| formula | symmetry | system | theory | remark | result |
|---|---|---|---|---|---|
| FrLiMgTe2 | I-4m2 | - | DFT (PBEsol) | without LO-TO splitting | highest-frequency Γ mode without LO–TO splitting 306 cm^-1 |
| Ag4Ni5 | C2/m | - | WC | doubtful: it includes the strain energy of another functional's geometry | formation energy 0.17 eV/atom |
| Ge5Si4C | R3m | (11-20) facet, slab thickness = 5.7 Å | DFT (PBEsol) | - | density of states N(E) averaged over approximately EF ± 0.2 eV 0.237 states/eV per atom |
| spinel Yb2MnSe4 | - | - | EV93 | 4f moments left out | density of states N(E) averaged over approximately EF ± 0.4 eV 0.009 states/eV per atom; highest spin moment of any atom 4.218 μB |
| In3PAsSb | P-4m2 | neutral In-on-As antisite, 24-atom cell | DFT (LDA) | doubtful | total spin magnetic moment of the cell 0.000 μB |
| orthorhombic CsPbCl3 | Pnma | - | DFT (r2SCAN) | - | direction-averaged hole mass mh (harmonic mean) 1.822 m₀ |
| ordered Cd0.4Zn0.6Se0.1S0.3Te0.6 | Cm | - | PET-MAD-S 1.6+D3(BJ) (machine-learned potential) | - | speed of sound (shear waves, polycrystal) 1.908 km s⁻¹; Debye temperature derived from elastic moduli 212.2 K |
| Zr2Al3 | Fdd2 | Ti substituting for Zr, 1 in 12 | DFT (LDA) | doubtful: it includes the strain energy of another functional's geometry | substitution energy E_sub 0.52 eV |
| ordered InGaS1.5Se1.5 | C2 | - | hybrid DFT (HSE06) | doubtful: it includes the strain energy of another functional's geometry | formation energy -0.55 eV/atom |
| ordered Mg0.75Hg0.25Se | P-43m | point defect S_Se, 1 in every 16 substituted | MACE-MPA-0 (machine-learned potential) | - | substitution energy E_sub -0.17 eV |
| CdSbO2F | P21/m | two-dimensional crystal, 1L nanosheet | DFT (LDA) | - | ionization energy 6.27 eV |
| Cd3Zn3SSe5 | P3m1 | point defect V_Se^× (site 3 of 5), 36-atom supercell | DFT (PBEsol) | doubtful | calculated largest gap near EF 0.798 eV |
| Pd6Cu5Ge | - | (010) thin film, ~13 Å thick, indexed on the ordered crystal's axes, outermost Cu replaced by Ni | DFT (PBEsol) | - | workfunction 5.09 eV |
| CuGeO3 | - | sheet | DFT (r2SCAN) | - | conduction band minimum below the vacuum level 5.66 eV |
| KSrSb | P63/mmc | point defect Ca_K, 1 in every 16 substituted | rev-vdW-DF2 | doubtful: it includes the strain energy of another functional's geometry | substitution energy E_sub 0.44 eV |
| ordered Cd0.5Hg0.5Se0.25Te0.75 | P-4m2 | point defect Ga_Hg, 1 in every 8 substituted | r2SCAN+D3(BJ)-ATM | doubtful: it includes the strain energy of another functional's geometry | substitution energy E_sub 0.19 eV |